{"compound": "ferroelectric lithium tantalate", "system": "+1% uniaxial strain along [11-20], other dimensions held", "method": "GGA-PBEsol", "electron effective mass [mₑ]": 0.92}
{"compound": "Pb2SnTiO6", "space_group": "P4mm", "method": "DFT-LDA", "remark": "doubtful: it includes the strain energy of another functional's geometry", "energy difference ΔE with respect to the P21/c phase [meV/atom]": -4.84}
{"compound": "natrite (sodium carbonate)", "system": "+3% biaxial strain in the (010) plane, other dimensions held", "method": "GGA-PBE", "min. optical phonon freq. at Γ (imag. as negative) [cm-1]": -90.11, "average high-frequency dielectric constant": 2.286, "orientationally averaged refractive index in the long-wavelength limit": 1.512, "experimental value": "unstrained Na2CO3 (C2/m): refractive index = 1.535 (powder)"}
{"compound": "Ga2AlP2As", "space_group": "P3m1", "method": "GGA-PBE", "lattice parameter a [Å]": 3.949, "cell length c [Å]": 9.673, "ρ_calc [g/cm³]": 3.856, "average nearest-neighbor distance [Å]": 2.397}
{"compound": "orthorhombic Ge3SO6", "space_group": "Cmcm, #63", "system": "at 4 GPa", "method": "rev-vdW-DF2", "V/N [A^3/atom]": 13.6}
{"compound": "GaSb", "space_group": "F-43m", "system": "on the lattice of InSb", "method": "PW91", "bulk modulus [GPa]": 15, "experimental value": "unstrained GaSb (zincblende, F-43m): bulk modulus = 57 GPa"}
{"compound": "trigonal ordered Mg0.5Zn0.5O", "space_group": "P3m1, #156", "system": "-0.5% biaxial strain in the (0001) plane", "method": "GGA-PBE", "(0001) out-of-plane strain [%]": 0.501}
{"compound": "trigonal ScGe2SbSe5", "space_group": "P3m1, #156", "method": "rev-vdW-DF2", "hole effective mass m_h* harmonically averaged over directions [mₑ]": 0.856}